gaseous Si(NEt2)2, name: bis(diethylamido)silicon by PBE0-D3(BJ)//ωB97X-D3(BJ) (remark: not checked against measurements) -> ionisation energy (vertical) 7.26 eV, adiabatic ionization energy (AIE) 6.93 eV
additional Mo atom in porous low-k organosilicate (SiCOH) containing two CH3 groups for every three Si, charge state +2, EF at midgap, averaged over the lowest-energy site of each cell by PBEsol on r2SCAN geometries (remark: not checked against measurements; the glass is a bond-switching model) -> E_sol (ref. bulk Mo) 6.84 eV, solution energy relative to a free Mo atom -0.27 eV
a bilayer of MoSSe (S-Mo-Se from the bottom) on MoSe2 in AbA CbC stacking, sites lettered from the bottom, anions in capitals, strained to a common lattice by RPA@PBEsol on r2SCAN+rVV10 geometries (remark: not checked against measurements; sensitive to the layer spacing, which this method didn't relax) -> ΔE relative to AbA BaB stacking 15.02 meV per unit cell
reaction TiI4* + Si* → TiI3* + SiI* on Si-terminated C54-TiSi2(111) by harmonic transition-state theory on rev-vdW-DF2 (remark: this method missed its lab check on barriers; the surface itself rearranges) -> log₁₀(k1/s⁻¹), forward step, per site with θ = 1 for each adsorbed reactant, T = 200 °C 11.2, log₁₀(k1/s⁻¹), forward step, per site with θ = 1 for each adsorbed reactant, T = 300 °C 11.4, log₁₀(k1/s⁻¹), forward step, per site with θ = 1 for each adsorbed reactant, T = 400 °C 11.5
rock salt Ga0.75Sc0.25N with Gd on 16.7% of the cation sites, stress-free, one quasi-random Ga28Sc12Gd8N48 cell by PBEsol (remark: the same calculation in r2SCAN+rVV10 missed its lab check) -> energy difference from the wurtzite phase, E − E_wurtzite 280.0 meV per formula unit
Cl⁺ loss from the rearranged gas-phase MoSCl4⁺ ion to give MoSCl3 by ωB97M-V//ωB97X-D3(BJ) (remark: not checked against measurements; unsure, as CCSD(T) disagrees) -> dissociation energy (T = 0 K) 6.06 eV
pristine Cu(111) against a β-Si3N4(0001) surface carrying 6.0 OH and 6.0 NH groups per nm², initial uptake of HfCl4 after the inhibitor bis(dimethylamino)dimethylsilane (100 Pa; a layer with a one-molecule gap in each cell wherever it stays), precursor partial pressure 10 Pa by transition-state theory on r2SCAN+rVV10 (no better than guessing on published processes) (remark: this method missed its lab check on sticking probabilities; first steps on ideal surfaces, not a film's selectivity; the limits are for a further step that takes 1 s or no time; the slab has a lower form; this approach missed its lab check on selectivity; uptake on hydroxylated Si3N4 is rough) -> lower bound of log10 of the Cu(111)-to-hydroxylated-Si3N4 uptake-rate ratio at 150 °C -3.0, lower bound of log10 of the Cu(111)-to-hydroxylated-Si3N4 uptake-rate ratio at 250 °C -5.5, lower bound of log10 of the Cu(111)-to-hydroxylated-Si3N4 uptake-rate ratio at 350 °C -3.3, upper limit of log10(uptake rate on Cu(111) / uptake rate on hydroxylated Si3N4) at 150 °C 0.0, upper limit of log10(uptake rate on Cu(111) / uptake rate on hydroxylated Si3N4) at 250 °C 3.7, upper limit of log10(uptake rate on Cu(111) / uptake rate on hydroxylated Si3N4) at 350 °C 3.9
process e⁻ + Rh(CO)2 → Rh(CO)⁻ + CO (DEA, gas phase) by ωB97M-V//ωB97X-D3(BJ) (remark: not checked against measurements; unsure, as CCSD(T) disagrees) -> thermochemical onset at 0 K 0.38 eV
OH-terminated amorphous Al2O3 (7.2 OH nm⁻²), reaction Mo(CO)6 → Mo(CO)5* + CO at a full inhibitor layer of isopropanol (bound by iPrOH + OH* → C3H7O* + H2O; 3.6 per nm²), supercell area 1.11 nm², p_gas = 10 Pa by transition-state theory on optB88-vdW//r2SCAN+rVV10 (remark: not checked against measurements; a surface atom is drawn up, over an unknown barrier; from a constrained structure, not a true saddle; one patch of a glass that a learned potential made; the final products' energy is unknown; the slab has a lower form; with estimated vibrations) -> log10 of the net rate per site in s⁻¹ at 150 °C, ignoring competing reactions -45.8, log10 of the net rate per site in s⁻¹ at 250 °C, ignoring competing reactions -37.1, log10 of the net rate per site in s⁻¹ at 350 °C, ignoring competing reactions -31.2
hydroxylated α-cristobalite SiO2(101) (single silanols, 4.9 OH/nm²), band of the O-H stretch of weakly hydrogen-bonded OH bonded to Hf and Si (one mode per cell) at the reacting site after the step O-HfCl3* + N2H4 → O-HfCl2(NHNH2)* + HCl (earlier: HfCl4 binds at O-H and loses Cl as HCl), in-plane cell area of 1.6 nm² by rev-vdW-DF2 (remark: the product may have lower forms) -> mean internuclear distance r of the bonds taking part in the stretch 0.984 angstrom
reactant complex of the gas-phase reaction HfCpCl3 + C6H5OH → Hf(OC6H5)CpCl2 + HCl, singlet; second reactant: a molecular model of a phenolic hydroxyl; surface modeled: an oxidised carbon mask, or a resist by PW6B95-D3(BJ)//ωB97X-D3(BJ) (remark: not checked against measurements) -> relative enthalpy at 298 K (vs. separated reactants) -35.6 kJ mol⁻¹
interstitial O in amorphous Ga-Zn oxide (Ga:Zn = 2:1), at a site where it rests at charge 0 as a peroxide ion, with O bonded to Ga at 1.89 Å, Zn at 2.10 Å, and O bonded to Ga at 1.95 Å, Zn at 2.16 Å, Zn at 2.22 Å, Fermi level at the conduction band minimum, against ½O2 by HSE06 (remark: a learned potential made the glass; not checked against measurements, and a related check on crystals missed; one site in one model; includes a lasting rearrangement of the glass) -> E_form, charge state 0 1.03 eV, E_form, charge state -2 -2.39 eV